The band of the symmetric C-H stretch of CH3 bonded to N (3 modes per cell) at the reacting site after the step Si-H* + Hf(NEtMe)4 → Si-Hf(NEtMe)3* + HNEtMe on hydrogen-terminated silicon (111) with one hydrogen atom on every surface atom (1.2 nm² cell) was studied in DFT-PBEsol (remark: the product may have lower forms), where its mean harmonic wavenumber weighted by IR intensity equals 2855 cm⁻¹.

Within r2SCAN+rVV10, a loss peak (mostly the rock of CH3 bonded to N) in the infrared difference spectrum (after less before, reacting groups only, field normal to the surface, 20 cm-1 line width) of the step O-H* + O-SiMe2(NMe2)* → (O)2SiMe2* + HNMe2 (earlier: SiMe2(NMe2)2 binds at O-H and loses NMe2 as HNMe2) on SiO2 (amorphous, surface OH: 4.1 nm⁻²) (1.5 nm² cell) (remark: such values missed their lab check in r2SCAN+rVV10; one small patch, and a learned potential made the glass; the product may have lower forms) is found to have a harmonic frequency ω of 1168 cm⁻¹.